Simulation summary

## YMnSi (Pnma), neutral Y-on-Mn antisite, 24-atom cell
PBEsol+DMFT results
largest local d moment surviving at long times in the paramagnet: 3.294 Bohr magnetons
largest instantaneous d-shell magnetic moment: 3.498 Bohr magnetons